Computed values

- Zr6OsNi [I4/mmm]: MACE-MPA-0 (machine-learned potential) C44 52.89 GPa, polycrystalline Poisson's ratio ν (Hill average) 0.354, v_L (polycrystal) 4.624 km s⁻¹, transverse acoustic velocity v_T in polycrystalline form 2.199 km s⁻¹, elastic-constant Debye temperature T_D 270.6 K
- Mn-Co-Pt compound Mn3Co4Pt [No. 115], shear strain of +3% between the [100] and [001] directions: PBEsol+DMFT largest long-lived d-shell local moment in the paramagnetic state 2.838 μB, maximum short-time (τ = 0) d-shell moment 3.207 μB
- sodium iron bismuth oxide NaFeBi2O6 [No. 146]: DFT-PBEsol average volume per atom 13.5 Å^3/atom
- Ba-Zn-Cd compound Ba2ZnCd [No. 44]: DFT-r2SCAN (remark: doubtful: the k-mesh, or the interpolation on it, may be too coarse) lattice parameter a 4.052 Å, lattice constant b 5.851 Å, lattice constant c 11.58 Å
- Ti-Cr-Pd compound TiCr2Pd9 [No. 123]: DFT-r2SCAN net magnetic moment μ 0.52 Bohr magnetons per atom
- Al3B5P5As3 [No. 156]: DFT-r2SCAN average volume per atom 15.6 Å^3/atom
- calcium nickel cobalt carbide CaNiCoC2 [No. 119]: DFT-PBEsol N(E) within ~0.2 eV of E_F 0.678 states/eV per atom, Voigt–Reuss–Hill shear modulus 53.14 GPa, Hill Young's modulus E_H 141.3 GPa, C11 295.5 GPa, C12 77.25 GPa, C13 80.74 GPa
- V-Ag compound VAg4 [No. 12]: DFT (LDA) net magnetic moment μ 0.00 Bohr magnetons per atom
- Nb-Mn-Pd compound Nb2MnPd9 [No. 123]: PET-OMat-S (machine-learned potential) min. optical phonon freq. at Γ (imag. as negative) 72.58 cm⁻¹
- silver bismuth selenide Ag3BiSe4 [No. 121]: DFT-HSE06 N(E) within ~0.2 eV of E_F 0.221 states/eV per atom
- BaIr2Cd5 [Immm], on the lattice of BaIr2In5: BEEF-vdW N(E) within ~0.2 eV of E_F 0.428 states/eV per atom
- Ir-Pt-Al compound IrPt2Al4 [No. 12]: SevenNet-0 (machine-learned potential) E_form -0.81 eV/atom
- lead silicide Pb7Si [No. 115]: DFT (LDA) (remark: doubtful: it includes the strain energy of another functional's geometry) E_form 0.35 eV/atom
- yttrium manganese germanide Y3Mn4Ge4 [No. 71]: PET-OMat-S (machine-learned potential) E_form -0.51 eV/atom
- ScSiSe3 [No. 148]: HSE06+D3 calculated direct band gap 2.205 eV
- Nb-Ag compound NbAg5 [No. 123]: DFT-PBEsol reflectance at 589 nm 67.39 %, index of refraction at 589 nm 1.722, Im(ñ) at 589 nm 3.703, index of refraction at 193 nm 0.977, Im(ñ) at 193 nm 1.629
- Ga3B5N5P3 [P3m1]: vdW-DF3-opt1 (remark: doubtful: it includes the strain energy of another functional's geometry) E_form -0.02 eV/atom
- Nb-V-Cr compound Nb2VCr [No. 123]: DFT-HSE06 N(E) within ~0.2 eV of E_F 0.990 states/eV per atom, ⟨v_F⟩ 4.923 10⁵ m/s, Voigt–Reuss–Hill shear modulus 20.87 GPa, Hill Young's modulus E_H 60.51 GPa, C11 324.5 GPa, C12 163.1 GPa
- silver gold cadmium oxide Ag3AuCd2O8 [No. 2]: MACE-MPA-0 (machine-learned potential) average volume per atom 13.1 Å^3/atom
- cesium silver rhodium chloride Cs2AgRhCl6 [No. 225]: M05 calculated band-gap energy 3.21 eV
- Cr-Fe-Al compound CrFe5Al4 [No. 123]: SevenNet-l3i5 (machine-learned potential) average volume per atom 11.7 Å^3/atom
- platinum copper phosphide Pt5CuP [No. 123]: MS1 E_form -0.24 eV/atom
- strontium hafnium bismuth oxide Sr2HfBiO6 [No. 2]: DFT-PBEsol (remark: doubtful: it relaxed to a cell whose proportions differ from the given one's by over 8%) N(E) within ~0.2 eV of E_F 0.274 states/eV per atom
- Al2B4As3PSb2 [Cm]: DFT-r2SCAN average volume per atom 17.9 Å^3/atom
- TlSnSbBr6 [No. 149], (0001)-plane biaxial strain: -1.2%: DFT-HSE06 calculated direct band gap 2.738 eV, strain energy 0.817 meV/atom, average in-plane stress (tensile positive) -0.266 GPa
- Hf3ZrSe3Te5 [No. 156], under 1 GPa pressure: r2SCAN+D3(BJ) N(E) within ~0.4 eV of E_F 0.198 states/eV per atom
- nickel aluminum silicide Ni3AlSi2 [No. 123], under 2.5 GPa pressure: DFT-r2SCAN average volume per atom 11.0 Å^3/atom
- Sr-Pd-Au-Bi compound Sr2Pd3AuBi4 [No. 115]: DFT-PBEsol N(E) within ~0.2 eV of E_F 0.433 states/eV per atom
- Ti-Ag compound Ti2Ag5 [No. 166]: MACE-MPA-0 (machine-learned potential) C44 23.14 GPa, polycrystalline Poisson's ratio ν (Hill average) 0.388, v_L (polycrystal) 3.737 km s⁻¹, transverse acoustic velocity v_T in polycrystalline form 1.601 km s⁻¹, elastic-constant Debye temperature T_D 205.8 K
- chromium boride CrB2 [No. 166], (10-10)-plane biaxial strain: -2.4%: LAK N(E) within ~0.2 eV of E_F 0.335 states/eV per atom
- C4H7BrINTe2 [Cc], +2% uniaxial strain along [001]: DFT-r2SCAN average volume per atom 16.9 Å^3/atom
- Ga4NPAs2 [P3m1], at 2 GPa: DFT (LDA) N(E) within ~0.2 eV of E_F 0.073 states/eV per atom